* amorphous In-Zn mixed oxide with a molar In-to-Zn ratio of 2:1, Zn atom (bonded to 4 O; 3.64 Å from the defect) at interstitial H (charge -1; as a hydroxyl; nearest metals Zn at 2.4 Å, In at 2.8 Å, In at 2.9 Å, In at 3.0 Å and In at 3.1 Å): r²SCAN (remark: such values missed their lab check; a learned potential made the glass; metals trap two of the electrons, and in HSE06 such forms are almost never as stable as charge +1; the sign means little, as η is near 1) ⁶⁷Zn quadrupolar coupling constant C_Q -22.0 MHz, EFG tensor asymmetry 0.94
* a-InGaZnO (In:Ga:Zn = 3:2:1), Zn atom (bonded to 5 O at 1.90 to 2.33 Å), defect-free, quenched sample 6: r²SCAN with semicore states (remark: such values missed their lab check; a learned potential made the glass) ⁶⁷Zn quadrupolar coupling constant C_Q 23.0 MHz
* a-InGaZnO (In:Ga:Zn = 1:1:2), Zn atom (bonded to 4 O; 2.74 Å from the defect) at an O vacancy holding two H (charge 0; as two H on metals; the missing O was bonded to 2 In and 2 Zn; nearest metals Zn at 1.8 Å, In at 2.2 Å, In at 2.4 Å, Zn at 2.6 Å and Ga at 3.3 Å): LAK on r²SCAN geometries (remark: such values missed their lab check; a learned potential made the glass; the sign means little, as η is near 1) ⁶⁷Zn quadrupolar coupling constant C_Q 23.5 MHz
* amorphous In-Zn mixed oxide with a molar In-to-Zn ratio of 1:2, Zn atom (bonded to 4 O; 3.59 Å from the defect) at an O vacancy (charge +2; the missing O was bonded to 1 In and 3 Zn; nearest metals Zn at 2.5 Å, In at 2.8 Å, Zn at 2.9 Å, Zn at 3.0 Å and Zn at 3.1 Å): r²SCAN (remark: such values missed their lab check; a learned potential made the glass) ⁶⁷Zn quadrupolar coupling constant C_Q 16.7 MHz, EFG tensor asymmetry 0.15
* amorphous Ga-Zn mixed oxide with a molar Ga-to-Zn ratio of 1:5, Zn atom (neighbours O at 1.92, 1.97 and 2.01 Å; H at 1.63 Å; nearest metal Zn at 2.93 Å; 1.63 Å from the defect) at an O vacancy holding one H (charge -1; as H on metal; the missing O was bonded to 4 Zn; nearest metals Zn at 1.9 Å, Zn at 2.0 Å, Zn at 2.1 Å, Zn at 2.2 Å and Zn at 3.4 Å): LAK on r²SCAN geometries (remark: such values missed their lab check; a learned potential made the glass; it may ionize in a larger cell; metals trap two of the electrons, and in HSE06 such forms are almost never as stable as charge +1) ⁶⁷Zn quadrupolar coupling constant C_Q 13.9 MHz, EFG tensor asymmetry 0.79
* amorphous In-Ga-Zn oxide (In:Ga:Zn = 3:1:1), Zn atom (with a share of the trapped electrons; neighbours O at 1.98, 2.02 and 2.06 Å; nearest metal In at 2.55 Å; 1.66 Å from the defect) at an O vacancy holding one H (charge -1; as H on metal; the missing O was bonded to 2 In and 2 Zn; nearest metals Zn at 1.7 Å, In at 1.9 Å, Zn at 2.2 Å, In at 2.4 Å and Zn at 3.3 Å): LAK on r²SCAN geometries (remark: such values missed their lab check; a learned potential made the glass; it may ionize in a larger cell; metals trap two of the electrons, and in HSE06 such forms are almost never as stable as charge +1) ⁶⁷Zn quadrupolar coupling constant C_Q 12.1 MHz, EFG tensor asymmetry 0.81
* amorphous In-Ga-Zn oxide (In:Ga:Zn = 2:1:1), Zn atom (bonded to 4 O; 3.34 Å from the defect) at an O vacancy (charge 0; the missing O was bonded to 1 In and 2 Ga; nearest metals Ga at 1.1 Å, Ga at 1.7 Å, In at 2.6 Å, In at 3.0 Å and Zn at 3.3 Å): HSE06 on r²SCAN geometries (remark: such values missed their lab check; a learned potential made the glass) ⁶⁷Zn quadrupolar coupling constant C_Q -18.8 MHz
* a-InGaZnO (In:Ga:Zn = 5:1:6), Zn atom (bonded to 4 O; 3.92 Å from the defect) at an O vacancy holding one H (charge -1; as H on metal; the missing O was bonded to 3 In and 1 Zn; nearest metals Zn at 1.7 Å, In at 1.9 Å, In at 2.7 Å, Zn at 3.1 Å and In at 3.2 Å): r²SCAN (remark: such values missed their lab check; a learned potential made the glass; metals trap two of the electrons, and in HSE06 such forms are almost never as stable as charge +1; the sign means little, as η is near 1) ⁶⁷Zn quadrupolar coupling constant C_Q -12.5 MHz, EFG tensor asymmetry 0.92
* amorphous Ga-Zn mixed oxide with a molar Ga-to-Zn ratio of 1:2, Zn atom (bonded to 4 O; to 3 O without the defect; 2.45 Å from the defect) at interstitial H (charge -1; as a hydroxyl; nearest metals Zn at 2.4 Å, Zn at 2.5 Å, Zn at 2.6 Å, Zn at 2.6 Å and Ga at 3.2 Å): r²SCAN (remark: such values missed their lab check; a learned potential made the glass; metals trap two of the electrons, and in HSE06 such forms are almost never as stable as charge +1; includes a lasting rearrangement of the glass; the sign means little, as η is near 1) ⁶⁷Zn quadrupolar coupling constant C_Q 24.1 MHz, EFG tensor asymmetry 0.96
* a-InGaZnO (In:Ga:Zn = 1:3:6), Zn atom (bonded to 4 O; 3.82 Å from the defect) at an O vacancy (charge 0; the missing O was bonded to 1 Ga and 2 Zn; nearest metals Zn at 1.3 Å, Ga at 1.6 Å, Ga at 2.8 Å, Zn at 2.9 Å and Zn at 3.4 Å): LAK on r²SCAN geometries (remark: such values missed their lab check; a learned potential made the glass) ⁶⁷Zn quadrupolar coupling constant C_Q -19.6 MHz
* amorphous In-Ga-Zn oxide (In:Ga:Zn = 2:1:3), Zn atom (bonded to 4 O at 1.92 to 2.04 Å), defect-free, quenched sample 7: LAK on r²SCAN geometries (remark: such values missed their lab check; a learned potential made the glass) ⁶⁷Zn quadrupolar coupling constant C_Q 19.8 MHz
* amorphous In-Zn mixed oxide with a molar In-to-Zn ratio of 1:5, Zn atom (bonded to 4 O; 3.05 Å from the defect) at an O vacancy holding one H (charge -1; as H on metal; the missing O was bonded to 1 In and 3 Zn; nearest metals Zn at 1.8 Å, Zn at 2.0 Å, Zn at 2.2 Å, In at 2.7 Å and Zn at 3.0 Å): r²SCAN (remark: such values missed their lab check; a learned potential made the glass; it may ionize in a larger cell; metals trap two of the electrons, and in HSE06 such forms are almost never as stable as charge +1; includes a lasting rearrangement of the glass) ⁶⁷Zn quadrupolar coupling constant C_Q 28.2 MHz, EFG tensor asymmetry 0.79
* a-InGaZnO (In:Ga:Zn = 2:3:1), Zn atom (bonded to 4 O; 2.96 Å from the defect) at an O vacancy (charge +2; the missing O was bonded to 1 In and 2 Ga; nearest metals Ga at 2.2 Å, In at 2.2 Å, Ga at 2.8 Å, Zn at 3.0 Å and In at 3.1 Å): r²SCAN (remark: such values missed their lab check; a learned potential made the glass) ⁶⁷Zn quadrupolar coupling constant C_Q -11.1 MHz, EFG tensor asymmetry 0.61
* reduced-density amorphous InGaZnO₄ (ρ = 4.75 g cm⁻³), Zn atom (bonded to 4 O; 3.71 Å from the defect) at an O vacancy with one H 4.1 Å away (charge +1; as H on metal; the missing O was bonded to 2 Ga and 1 Zn; the metals nearest to the vacant site are Zn at 2.0 Å, Ga at 2.5 Å, Ga at 3.3 Å, In at 3.6 Å and In at 3.7 Å): HSE06 on r²SCAN geometries (remark: such values missed their lab check; a learned potential made the glass; includes a lasting rearrangement of the glass; the sign means little, as η is near 1) ⁶⁷Zn quadrupolar coupling constant C_Q -29.4 MHz
* amorphous In-Ga-Zn oxide (In:Ga:Zn = 1:4:1), Zn atom (bonded to 5 O at 1.99 to 2.08 Å), defect-free, quenched sample 5: r²SCAN with semicore states (remark: such values missed their lab check; a learned potential made the glass) ⁶⁷Zn quadrupolar coupling constant C_Q 17.9 MHz
* amorphous Ga-Zn mixed oxide with a molar Ga-to-Zn ratio of 2:1, Zn atom (bonded to 4 O; 2.79 Å from the defect) at interstitial H (charge -1; as H on metal; nearest metals Zn at 1.6 Å, Zn at 1.7 Å, Zn at 2.8 Å, Ga at 3.0 Å and Zn at 3.1 Å): LAK on r²SCAN geometries (remark: such values missed their lab check; a learned potential made the glass; usually not the lowest form at this charge) ⁶⁷Zn quadrupolar coupling constant C_Q 19.7 MHz
* amorphous In-Ga-Zn oxide (In:Ga:Zn = 1:2:1), Zn atom (bonded to 4 O at 1.95 to 2.07 Å), defect-free, quenched sample 5: LAK on r²SCAN geometries (remark: such values missed their lab check; a learned potential made the glass) ⁶⁷Zn quadrupolar coupling constant C_Q -21.0 MHz
* amorphous In-Zn mixed oxide with a molar In-to-Zn ratio of 1:1, Zn atom (bonded to 4 O; 3.39 Å from the defect) at an O vacancy (charge +2; the missing O was bonded to 1 In and 2 Zn; nearest metals Zn at 2.0 Å, In at 2.1 Å, Zn at 2.4 Å, Zn at 3.4 Å and Zn at 3.4 Å): LAK on r²SCAN geometries (remark: such values missed their lab check; a learned potential made the glass; includes a lasting rearrangement of the glass) ⁶⁷Zn quadrupolar coupling constant C_Q 33.2 MHz
* amorphous In-Zn mixed oxide with a molar In-to-Zn ratio of 1:3, Zn atom (bonded to 4 O; 2.30 Å from the defect) at an O vacancy holding one H (charge -1; as H on metal; the missing O was bonded to 1 In and 3 Zn; nearest metals Zn at 1.3 Å, In at 2.0 Å, Zn at 2.1 Å, Zn at 2.3 Å and Zn at 3.1 Å): r²SCAN (remark: such values missed their lab check; a learned potential made the glass; it may ionize in a larger cell; metals trap two of the electrons, and in HSE06 such forms are almost never as stable as charge +1) ⁶⁷Zn quadrupolar coupling constant C_Q 25.5 MHz, EFG tensor asymmetry 0.65
* amorphous Ga-Zn oxide (Ga:Zn = 1:1), Zn atom (bonded to 4 O; 3.86 Å from the defect) at interstitial H (charge -1; as H on metal; nearest metals Zn at 1.7 Å, Zn at 1.8 Å, Zn at 2.3 Å, Zn at 2.4 Å and Zn at 2.7 Å): r²SCAN (remark: such values missed their lab check; a learned potential made the glass; usually not the lowest form at this charge; includes a lasting rearrangement of the glass) ⁶⁷Zn quadrupolar coupling constant C_Q -22.8 MHz, EFG tensor asymmetry 0.04
* a-InGaZnO (In:Ga:Zn = 1:1:4), Zn atom (bonded to 5 O at 1.99 to 2.25 Å), defect-free, quenched sample 6: LAK on r²SCAN geometries (remark: such values missed their lab check; a learned potential made the glass) ⁶⁷Zn quadrupolar coupling constant C_Q -11.7 MHz
* a-InGaZnO (In:Ga:Zn = 1:3:2), Zn atom (bonded to 4 O; 2.81 Å from the defect) at an O vacancy (charge +2; the missing O was bonded to 2 Ga; nearest metals Ga at 1.6 Å, Ga at 2.7 Å, Zn at 2.8 Å, Ga at 3.1 Å and In at 3.5 Å): LAK on r²SCAN geometries (remark: such values missed their lab check; a learned potential made the glass; includes a lasting rearrangement of the glass) ⁶⁷Zn quadrupolar coupling constant C_Q 24.7 MHz